Calculated properties

With r2SCAN, we obtain for LiCa2AgAs2 in Pmc21 a m_h* along the heaviest direction of 1.05 m_0, a vertical energy spacing from the valence band edge to the next band below of 0.23 eV, a minimum interband spacing to the next-higher band over near-edge electron states of 0.67 eV, a minimum splitting between the top two valence bands near the VBM of 0.14 eV and a max(⟨m_e*⟩, ⟨m_h*⟩) of 0.53 m_0. With r2SCAN, we obtain for rhombohedral NbS₂ in R3m an atomic volume of 20.4 A^3/atom. Calculations on hexagonal Ni₃In₂Pb in P6/mmm with r2SCAN yield a ρ_calc of 9.71 g/cc, an E_hull (compound itself excluded from the hull) of 21 meV per atom, an atomization energy per atom of 3.72 eV per atom and a density of states at the Fermi level of 0.63 per eV per atom. Calculations on BiCl3 in Cmcm with HSE06 yield a calculated smallest valence-to-conduction band separation at the same k-point of 3.86 eV. Calculations on tetragonal CaRh₂Si₂ in I4/mmm with r2SCAN yield an imaginary part of the interband dielectric function averaged over 800–2500 nm of 24.6, an average C_abs/V of a small sphere in water (λ = 700–1350 nm) of 5.8 μm² per μm³ and an average C_abs/V of a small sphere in water (λ = 400–700 nm) of 21.1 μm² per μm³. With r2SCAN, we obtain for monoclinic BeThB₂O₆ in P2₁/c (spin-unpolarized) a calculated electronic band gap of 4.65 eV. With r²SCAN+rVV10, we obtain for Zn2B2O5 in Cm an atomic volume of 10.8 A^3/atom. With G0W0 from r²SCAN (with r²SCAN's spin-orbit coupling added), we obtain for rhombohedral MgCd₂TeO₆ in R3 a smallest direct bandgap in single-shot GW (G₀W₀) with spin–orbit effects of 3.78 eV and a lowest direct bandgap relative to the fundamental bandgap (one-shot GW with spin-orbit interaction) of 0.00 eV.